First-principles data

1. surface of dried amorphous SiO2, with exposed Si atoms under strain and 1.4 free OH per square nanometre, C atom (in C2F3O2; bonded to 2 O and C) of reacted CF3COOH (split into C2F3O2 (on Si) and H (on O)), coverage 0.69 per nm²: r²SCAN on r²SCAN+rVV10 geometries (remark: one small patch, and a learned potential made the glass; the surface is metastable, as it has a lower form; other products may be lower; less sure, as electrons probably drifted into a level that the hole pulls down) Bader atomic charge q(C) in the core-hole final state, hole charge counted 0.60 e, Bader electrons gained by the adsorbate upon core-hole creation (overestimates the charge transfer) 0.14